Calculated properties

When AuSnAs (space group P3m1) is calculated with DFT-PBEsol, the V/N is 21.4 Å³ per atom.
We ran DFT-r2SCAN on RuCoNi2Al4 (space group P4/mmm) and found that its lattice constant a is 5.715 Å and its lattice constant c is 2.965 Å.
When ordered Ag2Te0.5Se2.5(110) (space group I4/m) (film 18.5 angstroms in thickness) is calculated with r2SCAN+SOC, the vacuum work function is 4.96 eV.
We ran DFT-PBEsol on the (001) surface of CoCu3Sn6 (space group P21/c) (9.1 Å film) and found that its specific surface energy is 0.89 J m-2.
When a neutral Sn_Ti center in ZrTi2SnSe8 (space group C2/m) (36-atom simulation cell, with respect to the elemental phases) is calculated with HSE06+D3(BJ) (remark: doubtful: it includes the strain energy of another functional's geometry), the ΔEf is 2.42 eV.
We ran DFT-r2SCAN on SrAuCuGe2(100) (space group I-4m2) (film 4.3 angstroms in thickness) and found that its vacuum work function is 3.64 eV.
We ran HSE03 on a neutral Mg vacancy (next to 8 Mg) in D03 Mg3Y (space group Fm-3m) (32-atom cell) and found that its N(E) within ~0.4 eV of EF is 0.452 states/eV per atom.
When Cr substituting for Mo in Ta3W3Mo (space group R3m) (1 in 4) is calculated with r2SCAN+rVV10, the N(E) within ~0.4 eV of EF is 0.595 states/eV per atom.
We ran DFT-r2SCAN on a neutral Fe_Pd center in PdFeCl4 (space group I-4) (24-atom supercell) and found that its net spin magnetization integrated over the cell is 20 μB and its maximum local spin moment is 3.613 μB.
We ran DFT-r2SCAN on MgRuO4 (space group P2/c) and found that its formation energy per atom is -1.57 eV per atom.
We ran rVV10 on a P_S center (site 3 of 3) in TaMo3S6Se2 (space group P-6m2) (1/18 substitution) and found that its N(E) within ~0.4 eV of EF is 0.315 states/eV per atom.
When a neutral Va_Zn center (site 1 of 2) in ordered Cd0.25Zn0.75O (space group R-3m) (32-atom simulation cell, with respect to the elemental phases) is calculated with DFT-r2SCAN, the ΔEf is 4.91 eV.